{"compound": "LaSbTe", "space_group": "P4/nmm", "system": "ε_biax = +1.6% in the (110) plane", "method": "PET-OMat-S (machine-learned potential)", "energy relative to the unstrained cell [meV/atom]": 5.422, "mean in-plane stress, positive in tension [GPa]": 1.666}
{"compound": "CoFe₇", "space_group": "Im3̄m", "system": "ε_biax = +1.2% in the (001) plane", "method": "EAM (force field)", "energy relative to the unstrained cell [meV/atom]": 1.988, "mean in-plane stress, positive in tension [GPa]": 2.290}
{"compound": "Sr3Ca3Au2ZnHg", "space_group": "Amm2", "system": "+2.4% biaxial strain in the (001) plane, other dimensions held", "method": "PET-OMAD-S (machine-learned potential)", "energy relative to the unstrained cell [meV/atom]": 7.571, "mean in-plane stress, positive in tension [GPa]": 1.605}
{"compound": "MnFe2Ni3", "space_group": "P2/m", "system": "+1% biaxial strain in the (001) plane", "method": "MACE-MPA-0 (machine-learned potential)", "energy relative to the unstrained cell [meV/atom]": 2.465, "mean in-plane stress, positive in tension [GPa]": 3.341}
{"compound": "stannic oxide (SnO₂)", "system": "2D slab, in-plane uniaxial ε = +2%, ⊥ shortest lattice translation", "method": "DFT (PBE)", "energy relative to the unstrained cell [meV/atom]": 4.101, "uniaxial stress, positive in tension [N/m]": 2.304}
{"compound": "W₄SeS₇", "space_group": "R3m", "system": "ε_biax = +1% in the (0001) plane, all other strains zero", "method": "GFN1-xTB (tight binding)", "energy relative to the unstrained cell [meV/atom]": 2.502, "mean in-plane stress, positive in tension [GPa]": 2.305}
{"compound": "Al₇NiPt₂Ru₄", "space_group": "P4mm", "system": "under uniaxial strain of -0.8% in the [110] direction", "method": "MACE-MPA-0 (machine-learned potential)", "energy relative to the unstrained cell [meV/atom]": 0.699, "uniaxial stress, positive in tension [GPa]": -2.062}
{"compound": "marcasite-type osmium diphosphide", "space_group": "Pnnm", "system": "under uniaxial strain of +2% in the [100] direction", "method": "DFT-LDA", "energy relative to the unstrained cell [meV/atom]": 6.365, "uniaxial stress, positive in tension [GPa]": 7.099}
{"compound": "Au", "space_group": "Fm-3m", "system": "+1.6% uniaxial strain along [001], other dimensions held", "method": "EAM (force field)", "energy relative to the unstrained cell [meV/atom]": 2.813, "uniaxial stress, positive in tension [GPa]": 3.394}
{"compound": "NiPtCoFe", "space_group": "Pmmm", "system": "under uniaxial strain of -1% in the [010] direction", "method": "EAM (force field)", "energy relative to the unstrained cell [meV/atom]": 0.229, "uniaxial stress, positive in tension [GPa]": -0.604}
{"compound": "Zr2TiPtSi4", "space_group": "Pm", "system": "-3% biaxial strain in the (001) plane, other dimensions held", "method": "r2SCAN meta-GGA", "energy relative to the unstrained cell [meV/atom]": 33.50, "mean in-plane stress, positive in tension [GPa]": -11.25}
{"compound": "AgCs₃O", "space_group": "P6₃/mmc", "system": "ε_biax = -1% in the (101̄0) plane", "method": "DFT (PBEsol)", "energy relative to the unstrained cell [meV/atom]": 0.679, "mean in-plane stress, positive in tension [GPa]": -0.225}
{"compound": "Sr2HfFeO6", "space_group": "Fm-3m", "system": "+0.8% biaxial strain in the (001) plane", "method": "DFT (PBEsol)", "remark": "doubtful", "energy relative to the unstrained cell [meV/atom]": 1.768, "mean in-plane stress, positive in tension [GPa]": 3.147}
{"compound": "Ag₂Mg", "space_group": "Immm", "system": "under uniaxial strain of -0.75% in the [001] direction", "method": "PET-MAD-S 1.6 (machine-learned potential)", "energy relative to the unstrained cell [meV/atom]": 0.130, "uniaxial stress, positive in tension [GPa]": -0.341}
{"compound": "TiNbRu4IrAl3", "space_group": "Amm2", "system": "-1.5% biaxial strain in the (100) plane", "method": "r2SCAN meta-GGA", "energy relative to the unstrained cell [meV/atom]": 8.936, "mean in-plane stress, positive in tension [GPa]": -6.407}
{"compound": "Sn₄S₇Se", "space_group": "R3m", "system": "under uniaxial strain of +2.4% in the [112̄0] direction", "method": "DFT (PBEsol)", "energy relative to the unstrained cell [meV/atom]": 2.518, "uniaxial stress, positive in tension [GPa]": 1.441}
{"compound": "awaruite (FeNi₃)", "system": "ε_biax = +2% in the (001) plane", "method": "MACE-MPA-0 (machine-learned potential)", "energy relative to the unstrained cell [meV/atom]": 7.346, "mean in-plane stress, positive in tension [GPa]": 4.991}
{"compound": "GeSi₃", "space_group": "Fmm2", "system": "under uniaxial strain of -0.5% in the [001] direction", "method": "SevenNet-l3i5 (machine-learned potential)", "energy relative to the unstrained cell [meV/atom]": 0.130, "uniaxial stress, positive in tension [GPa]": -0.376}
{"compound": "CoMnSrAs₂", "space_group": "I4̄m2", "system": "ε_biax = +1.6% in the (001) plane, all other strains zero", "method": "MACE-MPA-0 (machine-learned potential)", "energy relative to the unstrained cell [meV/atom]": 4.536, "mean in-plane stress, positive in tension [GPa]": 2.305}
{"compound": "In₃AlSc₂Y₂N₈", "space_group": "P2", "system": "under uniaxial strain of +0.75% in the [001] direction", "method": "CHGNet 0.3.0 (machine-learned potential)", "energy relative to the unstrained cell [meV/atom]": 0.352, "uniaxial stress, positive in tension [GPa]": 1.119}
{"compound": "Li2Ag3In3", "space_group": "Cm", "system": "+3% biaxial strain in the (001) plane, other dimensions held", "method": "PBE+D3(BJ)", "energy relative to the unstrained cell [meV/atom]": 13.90, "mean in-plane stress, positive in tension [GPa]": 3.675}
{"compound": "SiSn", "space_group": "R3m", "system": "ε_biax = -1.5% in the (0001) plane", "method": "PET-OMat-S (machine-learned potential)", "energy relative to the unstrained cell [meV/atom]": 4.073, "mean in-plane stress, positive in tension [GPa]": -1.600}
{"compound": "W", "space_group": "Im-3m", "system": "-2% biaxial strain in the (001) plane", "method": "DFT (PBEsol)", "remark": "doubtful", "energy relative to the unstrained cell [meV/atom]": 22.59}
{"compound": "Ta2AsP", "space_group": "Imm2", "system": "+0.5% biaxial strain in the (001) plane", "method": "PET-OMat-S (machine-learned potential)", "energy relative to the unstrained cell [meV/atom]": 0.952, "mean in-plane stress, positive in tension [GPa]": 1.765}
{"compound": "cubic SrTiO3", "space_group": "Pm-3m", "system": "+1.5% biaxial strain in the (001) plane", "method": "DFT (PBEsol)", "energy relative to the unstrained cell [meV/atom]": 5.852, "mean in-plane stress, positive in tension [GPa]": 5.438}
{"compound": "Al₂Ga", "space_group": "P3̄m1", "system": "ε_biax = +1.2% in the (0001) plane", "method": "PET-OMat-S (machine-learned potential)", "energy relative to the unstrained cell [meV/atom]": 0.979, "mean in-plane stress, positive in tension [GPa]": 0.846}
{"compound": "Li₂ClF", "space_group": "P4/mmm", "system": "under uniaxial strain of +3% in the [100] direction", "method": "PET-OMAD-S (machine-learned potential)", "energy relative to the unstrained cell [meV/atom]": 2.602, "uniaxial stress, positive in tension [GPa]": 2.179}
{"compound": "WNi", "space_group": "P4/mmm", "system": "+1.6% biaxial strain in the (001) plane", "method": "DFT (PBEsol)", "remark": "doubtful", "energy relative to the unstrained cell [meV/atom]": 8.184}
{"compound": "ZnMg₅O₆", "space_group": "C2/m", "system": "ε_biax = -1.2% in the (001) plane", "method": "DFT (PBEsol)", "energy relative to the unstrained cell [meV/atom]": 2.998, "mean in-plane stress, positive in tension [GPa]": -4.226}
{"compound": "Fe13Mn3", "space_group": "P4/mmm", "system": "-1.5% biaxial strain in the (001) plane", "method": "MACE-MPA-0 (machine-learned potential)", "energy relative to the unstrained cell [meV/atom]": 2.700, "mean in-plane stress, positive in tension [GPa]": -2.377}
{"compound": "HfTiVN3", "space_group": "P3m1", "system": "+1.6% biaxial strain in the (10-10) plane, other dimensions held", "method": "r2SCAN meta-GGA", "remark": "doubtful", "energy relative to the unstrained cell [meV/atom]": 9.926}
{"compound": "H₄SnN₂F₂", "space_group": "C2/m", "system": "sheared by +1.5% between the [001] and [010] axes", "method": "r2SCAN+D3(BJ)", "energy relative to the unstrained cell [meV/atom]": 0.041, "shear stress [GPa]": 0.117}